Computed values

* Th2Tl3 (space group P4/m): DFT (r2SCAN) net moment 0.00 μB per atom
* intermetallic HfMn3 (space group P3m1, no. 156), (0001)-oriented surface: DFT (r2SCAN) surface energy 2.00 J/m²
* SrGeO3 (space group Pm-3m): hybrid DFT (HSE06) net moment 0.00 μB per atom
* intermetallic KBi2 (space group Fd-3m, no. 227): r2SCAN+rVV10 bulk modulus 34 GPa
* Ti6GeC4As (space group P-6m2): isotropic Eliashberg theory in r2SCAN superconducting temperature by isotropic Eliashberg theory in r2SCAN, with any correction for spin-orbit coupling 0.0 K
* NdMoO4Br (space group P-1, no. 2): hybrid DFT (HSE06) density 4.75 g/cm³, energy above competing phases -17 meV/atom
* beta-NaFeO2-type zinc germanium nitride: AMSET without the carriers' screening of phonons (r2SCAN's bands fitted to HSE06's, with spin-orbit coupling) mobility of holes at 600 K by AMSET 8 cm²/(V s), peak power factor with holes at 600 K by AMSET 10.9 μW/(cm K²), Seebeck coefficient with 10¹⁹ holes per cm³ at 600 K by AMSET 466 μV/K, peak figure of merit with holes at 600 K for an assumed lattice 0.47, mobility of holes at 600 K by AMSET along the second-best axis 7 cm²/(V s), rate at which polar phonons scatter holes in the pure crystal at 600 K 132.6 per ps
* TmNi6Ge6 (space group Immm): DFT (r2SCAN) (remark: 4f moments left out) net moment 0.00 μB per atom